Computed values

Mg1 Mn1 Pd2 (space group P4/mmm, no. 123) by DFT (r2SCAN) -> net magnetic moment μ 1.17 μB/atom